DFT results

Crystal & Space group & Case & Method & Remark & Result \\
\hline
α-quartz silicon(IV) oxide & - & magnesium substituting for silicon paired with sulfur substituting for oxygen, charge-state-specific ground-state geometry & r2SCAN & not checked against measurements & relaxation volume of the defect with charge -1, electron chemical potential at the VBM 25.7 Å^3; relaxation volume for q = -1, E$_F$ at the CBM 10.8 Å^3 \\
4H-carborundum & - & carbon antisite on the silicon site paired with interstitial carbon, charge-state-specific ground-state geometry & DD-r2SCAN & not checked against measurements & relaxation volume of the defect with charge +1, electron chemical potential at the VBM 0.7 Å^3; relaxation volume for q = +1, E$_F$ at the CBM 1.1 Å^3; formation energy shift per percent of tensile biaxial (001) strain, q = +1, at E$_F$ = E$_V$ -41 meV/%; lowest slope of formation energy vs. tensile strain among defect orientations, uniaxial stress along [100], charge +1, Fermi level at the valence band maximum -86 meV/%; upper limit over orientations of the formation energy vs. tensile strain slope, uniaxial stress along [100], charge +1, Fermi energy at the valence band edge 123 meV/% \\
monoclinic HfO2 & P21/c & Y on Hf's site next to interstitial Cu, in its lowest form at each charge & r2SCAN & not checked against measurements & relaxation volume of the defect with charge +2, electron chemical potential at the VBM 14.0 Å^3; relaxation volume for q = +2, E$_F$ at the CBM 15.7 Å^3; formation energy shift per percent of tensile biaxial (001) strain, q = +2, at E$_F$ = E$_V$ -267 meV/%; strain sensitivity of the charged-state formation energy at the VBM, q = +2, uniaxial tensile stress along [100], signed per unit tensile strain -108 meV/% \\